First-principles data

Compound; Symmetry; Functional; ΔEf [eV/atom]
trigonal Cs2BaMnBr6; P-3m1, trigonal; r2SCAN+rVV10; -2.10